According to transition-state theory on rev-vdW-DF2 on r2SCAN+rVV10 geometries, one H2O molecule in As₂Se₃ with an amorphous structure (remark: not checked against measurements; a learned potential made the glass; may hold only below about 10^3 Pa; uncertain by an order of magnitude or more; a real film may be far more permeable; in some cells one of the path's saddles is unconfirmed, so the barrier may be too low, or a lower path may be missing) has a log10 of the permeability in mol/(m s Pa) (dilute gas, 25 °C, median over 5 cells) of -20.4.
At the transition-state theory on rev-vdW-DF2 on r2SCAN+rVV10 geometries level, one N2 molecule in amorphous WO3 (remark: not checked against measurements; a learned potential made the glass; its cells are open ones, with large voids; uncertain by an order of magnitude or more; a real film may be far more permeable; in some cells the gas only turns or shifts at the saddle, or a lower path may be missing, or the top is approximate, as no saddle converged, or what the saddle joins is unconfirmed, or the barrier is only a lower bound for its path) shows a log10 of the permeability in mol/(m s Pa) (dilute gas, 25 °C, median over 3 cells) of -11.3, a log10 of the permeability in mol/(m s Pa) (dilute gas, 200 °C, median over 3 cells) of -11.8 and a log10 of the permeability in mol/(m s Pa) (dilute gas, 400 °C, median over 3 cells) of -12.0.
According to transition-state theory on r2SCAN+rVV10, one NH3 molecule in GeS₂ with an amorphous structure (at the bottleneck of one simulation cell, centered 2.23 Å from the nearest atom of the unperturbed glass, shortest guest–host contact N···Ge 2.23 Å) (remark: not checked against measurements; a learned potential made the glass; may hold only below about 10^-7 Pa; a lower path may be missing; uncertain by an order of magnitude or more; a real film may be far more permeable) has a log10 of the permeability in mol/(m s Pa) (that cell's, dilute gas, 25 °C) of -15.7.
According to transition-state theory on r2SCAN+rVV10, one triplet O2 molecule in Zr₂Al₂O₇ with an amorphous structure (at one cell's bottleneck, in a ring of 3 Al, 3 Zr and 6 O atoms, centred 0.66 Å from the nearest atom of the undisturbed glass, closest contact O to Zr 2.18 Å) (remark: not checked against measurements; a learned potential made the glass; bonds of the glass change; the search can miss sites where the gas takes an electron or reacts; for the intact gas, which may also react with the glass; uncertain by an order of magnitude or more; a real film may be far more permeable) has a log10 of the permeability in mol/(m s Pa) (that cell's, dilute gas, 25 °C) of -67.7, a log10 of the permeability in mol/(m s Pa) (that cell's, dilute gas, 200 °C) of -48.3 and a log10 of the permeability in mol/(m s Pa) (that cell's, dilute gas, 400 °C) of -38.4.
According to transition-state theory on rev-vdW-DF2 on r2SCAN+rVV10 geometries, one HF molecule in borosilicate glass with four B to 15 Si (modelled as Si30B8O72) (remark: not checked against measurements; the glass is a bond-switching model; may hold only below about 10^3 Pa; uncertain by an order of magnitude or more; a real film may be far more permeable; in some cells one of the path's saddles is unconfirmed, so the barrier may be too low) has a log10 of the permeability in mol/(m s Pa) (dilute gas, 25 °C, median over 5 cells) of -18.0.
According to transition-state theory on rev-vdW-DF2 on r2SCAN+rVV10 geometries, one Ne atom in MgSiO₃ with an amorphous structure (remark: not checked against measurements; a learned potential made the glass; uncertain by an order of magnitude or more; a real film may be far more permeable; in some cells counted from a lower form of the glass) has a log10 of the permeability in mol/(m s Pa) (dilute gas, 25 °C, median over 5 cells) of -46.1, a log10 of the permeability in mol/(m s Pa) (dilute gas, 200 °C, median over 5 cells) of -34.1, a log10 of the permeability in mol/(m s Pa) (dilute gas, 400 °C, median over 5 cells) of -28.0 and a log10 of the permeability in mol/(m s Pa) (dilute gas, 900 °C, median over 5 cells) of -21.9.
According to transition-state theory on rev-vdW-DF2 on r2SCAN+rVV10 geometries, one H2O molecule in Nb₂O₅ with an amorphous structure (remark: not checked against measurements; a learned potential made the glass; for the intact gas, which may also react with the glass; uncertain by an order of magnitude or more; a real film may be far more permeable; in some cells one of the path's saddles is unconfirmed, so the barrier may be too low, or a lower path may be missing, or what the saddle joins is unconfirmed, or the barrier is only a lower bound for its path, or the energy may include a settling of the glass) has a log10 of the permeability in mol/(m s Pa) (dilute gas, 200 °C, median over 5 cells) of -19.0 and a log10 of the permeability in mol/(m s Pa) (dilute gas, 400 °C, median over 5 cells) of -18.0.
According to transition-state theory on r2SCAN+rVV10, one Ar atom in amorphous Hf2Si2O5N2 (at one cell's bottleneck, centred 1.04 Å from the nearest atom of the undisturbed glass, closest contact Ar to O 2.51 Å) (remark: not checked against measurements; a learned potential made the glass; bonds of the glass change; what the saddle joins is unconfirmed; the top is approximate, as no saddle converged; uncertain by an order of magnitude or more; a real film may be far more permeable) has a log10 of the permeability in mol/(m s Pa) (that cell's, dilute gas, 25 °C) of -91.4, a log10 of the permeability in mol/(m s Pa) (that cell's, dilute gas, 200 °C) of -62.9, a log10 of the permeability in mol/(m s Pa) (that cell's, dilute gas, 400 °C) of -48.5 and a log10 of the permeability in mol/(m s Pa) (that cell's, dilute gas, 900 °C) of -33.9.
At the transition-state theory on r2SCAN+rVV10 level, one H2O molecule in GeO₂ with an amorphous structure (at the bottleneck of one simulation cell, centered 2.43 Å from the nearest atom of the unperturbed glass, shortest guest–host contact H···O 1.84 Å) (remark: not checked against measurements; a learned potential made the glass; the gas only turns or shifts at the saddle; a lower path may be missing; uncertain by an order of magnitude or more; a real film may be far more permeable) shows a log10 of the permeability in mol/(m s Pa) (that cell's, dilute gas, 200 °C) of -15.3 and a log10 of the permeability in mol/(m s Pa) (that cell's, dilute gas, 400 °C) of -15.0.
According to transition-state theory on r2SCAN on r2SCAN+rVV10 geometries, one CH4 molecule in amorphous TiSi2O6 (remark: not checked against measurements; a learned potential made the glass; uncertain by an order of magnitude or more; a real film may be far more permeable; in some cells a lower path may be missing) has a log10 of the permeability in mol/(m s Pa) (dilute gas, 25 °C, median over 5 cells) of -53.0, a log10 of the permeability in mol/(m s Pa) (dilute gas, 200 °C, median over 5 cells) of -39.1, a log10 of the permeability in mol/(m s Pa) (dilute gas, 400 °C, median over 5 cells) of -32.0 and a log10 of the permeability in mol/(m s Pa) (dilute gas, 900 °C, median over 5 cells) of -24.7.
According to transition-state theory on r2SCAN+rVV10, one Cl2 molecule in amorphous SiO2 with one OH group to six Si (modelled as Si36O75H6) (at one cell's bottleneck, in a ring of 10 Si and 10 O atoms, centred 1.65 Å from the nearest atom of the undisturbed glass, closest contact Cl to H 2.58 Å) (remark: not checked against measurements; the glass is a bond-switching model; may hold only below about 10^3 Pa; uncertain by an order of magnitude or more; a real film may be far more permeable) has a log10 of the permeability in mol/(m s Pa) (that cell's, dilute gas, 25 °C) of -36.4.
At the transition-state theory on r2SCAN+rVV10 level, one Ne atom in amorphous LaAlO3 (at one cell's bottleneck, in a ring of 1 Al, 3 La and 4 O atoms, centred 1.68 Å from the nearest atom of the undisturbed glass, closest contact Ne to O 2.40 Å) (remark: not checked against measurements; a learned potential made the glass; bonds of the glass change; uncertain by an order of magnitude or more; a real film may be far more permeable) shows a log10 of the permeability in mol/(m s Pa) (that cell's, dilute gas, 25 °C) of -40.6, a log10 of the permeability in mol/(m s Pa) (that cell's, dilute gas, 200 °C) of -30.7 and a log10 of the permeability in mol/(m s Pa) (that cell's, dilute gas, 400 °C) of -25.7.
At the transition-state theory on r2SCAN+rVV10 level, one H2O molecule in ZrSiO₄ with an amorphous structure (at one cell's bottleneck, in a ring of 4 Zr, 3 Si and 7 O atoms, centred 2.29 Å from the nearest atom of the undisturbed glass, closest contact H to O 1.90 Å) (remark: not checked against measurements; a learned potential made the glass; for the intact gas, which may also react with the glass; uncertain by an order of magnitude or more; a real film may be far more permeable) shows a log10 of the permeability in mol/(m s Pa) (that cell's, dilute gas, 200 °C) of -14.0, a log10 of the permeability in mol/(m s Pa) (that cell's, dilute gas, 400 °C) of -14.4 and a log10 of the permeability in mol/(m s Pa) (that cell's, dilute gas, 900 °C) of -14.7.
At the transition-state theory on r2SCAN+rVV10 level, one Ne atom in amorphous MgAl2O4 (at one cell's bottleneck, in a ring of 2 Al, 2 Mg and 4 O atoms, centred 1.86 Å from the nearest atom of the undisturbed glass, closest contact Ne to Al 2.13 Å) (remark: not checked against measurements; a learned potential made the glass; uncertain by an order of magnitude or more; a real film may be far more permeable) shows a log10 of the permeability in mol/(m s Pa) (that cell's, dilute gas, 25 °C) of -53.2, a log10 of the permeability in mol/(m s Pa) (that cell's, dilute gas, 200 °C) of -38.8 and a log10 of the permeability in mol/(m s Pa) (that cell's, dilute gas, 400 °C) of -31.5.
According to transition-state theory on r2SCAN+rVV10, one H2 molecule in La₂Si₂O₇ with an amorphous structure (at one cell's bottleneck, in a ring of 3 La, 1 Si and 4 O atoms, centred 1.73 Å from the nearest atom of the undisturbed glass, closest contact H to O 1.99 Å) (remark: not checked against measurements; a learned potential made the glass; bonds of the glass change; a lower path may be missing; uncertain by an order of magnitude or more; a real film may be far more permeable) has a log10 of the permeability in mol/(m s Pa) (that cell's, dilute gas, 25 °C) of -33.5, a log10 of the permeability in mol/(m s Pa) (that cell's, dilute gas, 200 °C) of -26.2, a log10 of the permeability in mol/(m s Pa) (that cell's, dilute gas, 400 °C) of -22.5 and a log10 of the permeability in mol/(m s Pa) (that cell's, dilute gas, 900 °C) of -18.6.
According to transition-state theory on r2SCAN+rVV10, one NH3 molecule in GeSe₂ with an amorphous structure (at the bottleneck of one simulation cell, centered 2.56 Å from the nearest atom of the unperturbed glass, shortest guest–host contact H···Se 2.45 Å) (remark: not checked against measurements; a learned potential made the glass; a lower path may be missing; uncertain by an order of magnitude or more; a real film may be far more permeable) has a log10 of the permeability in mol/(m s Pa) (that cell's, dilute gas, 200 °C) of -18.0 and a log10 of the permeability in mol/(m s Pa) (that cell's, dilute gas, 400 °C) of -17.2.